DFT results

Formula	Theory	Remark	Calculated E_g,ins [eV]
GaN–a-Ga0.9Ta0.1O1.6 interface	dielectric-dependent PBE0	a learned potential made the glass	4.999
Si–a-Al0.7Ta0.3O1.8 interface	dielectric-dependent PBE0	a learned potential made the glass; this method failed its lab check	6.644
GaN–a-Mg0.5Zr0.5O0.91N0.39 interface	dielectric-dependent PBE0	a learned potential made the glass	4.260
GaN–a-Ca0.7La0.3O1.15 interface	dielectric-dependent PBE0	a learned potential made the glass	4.744
Si–a-Si0.7Ca0.3O1.7 interface	dielectric-dependent PBE0	a learned potential made the glass; this method failed its lab check	8.223
InGaAs2–a-Hf0.7Tm0.3O1.85 interface	dielectric-dependent PBE0	a learned potential made the glass; this method failed its lab check; 4f levels left out	6.093
amorphous Sc0.9Ta0.1O1.6 on InGaAs2	dielectric-dependent PBE0	a learned potential made the glass; this method failed its lab check	5.753
4H-SiC–a-Sr0.6Ti0.4O1.4 interface	dielectric-dependent PBE0	a learned potential made the glass	5.837
4H-SiC–a-Zr0.7Sc0.3O1.85 interface	dielectric-dependent PBE0	a learned potential made the glass	5.686
4H-SiC–a-Tm0.7B0.3O1.5 interface	dielectric-dependent PBE0	a learned potential made the glass; 4f levels left out	6.510
GaN–a-Si0.9Nb0.1O2.05 interface	dielectric-dependent PBE0	a learned potential made the glass	8.610
1L-WS2–a-La0.7Al0.3O1.5 interface	dielectric-dependent PBE0	a learned potential made the glass; this method failed its lab check	5.507
Si–a-Si0.9Mg0.1O1.9 interface	dielectric-dependent PBE0	a learned potential made the glass; this method failed its lab check	8.867
GaN–a-Ti0.6La0.4O1.1N0.47 interface	dielectric-dependent PBE0	a learned potential made the glass	3.725
GaN–a-Hf0.6Sc0.4O1.54N0.17 interface	dielectric-dependent PBE0	a learned potential made the glass	5.082
Si–a-Ti0.7Al0.3O1.85 interface	dielectric-dependent PBE0	a learned potential made the glass; this method failed its lab check	5.291
AlGaAs2–a-Al2O3 interface	dielectric-dependent PBE0	a learned potential made the glass; this method failed its lab check	7.250
GaN–a-Y0.7B0.3O1.5 interface	dielectric-dependent PBE0	a learned potential made the glass	6.492
Si–a-Al0.6Hf0.4O1.7 interface	dielectric-dependent PBE0	a learned potential made the glass; this method failed its lab check	6.812
amorphous In2Si2O7 on GaN	dielectric-dependent PBE0	a learned potential made the glass	5.195
GaN–a-TaO1.52N0.65 interface	dielectric-dependent PBE0	a learned potential made the glass	3.813
amorphous Zr0.7Ti0.3O2 on 4H-SiC	dielectric-dependent PBE0	a learned potential made the glass	4.975
GaN–a-Ca0.7Y0.3O0.84N0.21 interface	dielectric-dependent PBE0	a learned potential made the glass	2.954
1L-WSe2–a-Si0.7Zr0.3O1.45N0.36 interface	dielectric-dependent PBE0	a learned potential made the glass; this method failed its lab check	6.489
GaN–a-Ge0.9Ti0.1O2 interface	dielectric-dependent PBE0	a learned potential made the glass	6.745
Ge–a-Sc0.6Ti0.4O1.7 interface	dielectric-dependent PBE0	a learned potential made the glass; this method failed its lab check	5.232
GaN–a-Nd0.7Ta0.3O1.8 interface	dielectric-dependent PBE0	a learned potential made the glass; 4f levels left out	5.537
amorphous Si0.8Be0.2O1.8 on GaAs	dielectric-dependent PBE0	a learned potential made the glass; this method failed its lab check	9.293
Ge–a-Hf0.9Y0.1O1.95 interface	dielectric-dependent PBE0	a learned potential made the glass; this method failed its lab check	6.165
GaN–a-Si0.8Sc0.2O1.9 interface	dielectric-dependent PBE0	a learned potential made the glass	9.053
1L-MoS2–a-Sc2O3 interface	dielectric-dependent PBE0	a learned potential made the glass; this method failed its lab check	5.777
4H-SiC–a-Hf0.6Mg0.4O1.37N0.15 interface	dielectric-dependent PBE0	a learned potential made the glass	5.424